Simulation summary

## Si, Be_Si defect
r²SCAN results
shortest Be–Si bond length, q = -1: 2.20 Å
Be off-site displacement, q = -1: 0.02 Å